{"compound": "Sc2TiNb3Mo3Ga3", "space_group": "Cmm2", "method": "DFT-LDA", "remark": "doubtful: it includes the strain energy of another functional's geometry", "ΔH_mix relative to TiNbMoGa (P4mm) and ScNbMoGa (P4mm) [meV atom⁻¹]": 4.730}